Computed values

crystal	symmetry	case	method	e²qQ/h for ⁶⁹Ga [MHz]	EFG asymmetry (Vxx − Vyy)/Vzz	spin density integrated over the atom's Voronoi cell [electrons]	atomic s spin population ρs (PAW sphere) [electrons]	site-projected net spin of p character (PAW sphere) [electrons]	d-projected spin magnetization within the atom's PAW sphere [electrons]
wurtzite GaN	P63mc	Fe on Ga's site next to In on Ga's site, charge 0, spin 5/2, about Cs symmetry, nucleus: Ga with 4 N at 1.94 to 1.95 Å, 3.24 Å from the atom with the most spin, mean of 2 alike	HSE06 hybrid DFT	-3.84	0.78	0.009	0.002	0.004	0.003